## Na$_{4}$SiS$_{4}$ (P$\bar{4}$2$_{1}$c, no. 114)
DFT (PBE) results
formation enthalpy: -1.09 eV/atom